Formula  Space group  System  Functional  Result  lab value
Pt7Cu  Fm-3m  pressurized to 2.5 GPa  DFT-r2SCAN  density of states within about 0.2 eV of the Fermi level 1.153 states/eV per atom  -
Ba6MgPbO2  Fm-3m  -1% biaxial strain in the (001) plane  DFT-r2SCAN  density 5.378 g/cm³; mean distance to the nearest neighbour 2.978 Å; shortest distance from Ba to its first shell of neighbours 2.740 Å; longest distance from Ba to its first shell of neighbours 2.795 Å; strain normal to the (001) plane 0.989 %  -
zinc-blende CdSe  F-43m  +0.8% biaxial strain in the (110) plane  HSE12s  computed smallest direct gap 1.544 eV; hole mass (harmonic mean over directions) 0.306 m_e  unstrained CdSe (P63mc): hole mass = 0.6 m_e; unstrained CdSe (zincblende, F-43m): band gap = 1.7 eV (300 K)
VMo3  Fm-3m  pressurized to 7.5 GPa  SG4  volume 14 Å³ per atom  -